Simulation summary

We ran rev-vdW-DF2 on the band of the symmetric Mo-O stretch of OH bonded to Mo (mixed with the motion of the slab's own bonds; one mode per cell) at the reacting site after the step O-MoCl3(OH)* + H2O → O-MoCl2(OH)2* + HCl (earlier: MoCl5 binds at O-H and loses Cl as HCl, then H2O replaces the grafted group's Cl with OH, releasing HCl) on alpha-cristobalite SiO2 (101) surface carrying 4.9 × 10¹⁴ single silanols/cm² (simulation cell of 1.6 nm²) (remark: not checked against measurements; the product may have lower forms; less sure, as it couples to atoms that were held) and found that its infrared intensity (per cell, field normal to the surface) is 0.8 km/mol.